Q: What does transition-state theory on r2SCAN+rVV10 give for one Kr atom in reduced-density amorphous SiO2 (in the ring of 9 Si and 9 O forming one cell's limiting constriction, whose centre lies 2.76 Å from the nearest atom of the undistorted network, shortest contact 2.98 Å for Kr···O) (remark: not checked against measurements; the glass is a bond-switching model; uncertain by an order of magnitude or more; a real film may be far more permeable)?
A: The base-10 logarithm of the gas permeability of that cell in mol/(m·s·Pa) at 200 °C in the dilute limit is -14.8, the base-10 logarithm of the gas permeability of that cell in mol/(m·s·Pa) at 400 °C in the dilute limit is -14.5 and the base-10 logarithm of the gas permeability of that cell in mol/(m·s·Pa) at 900 °C in the dilute limit is -14.2.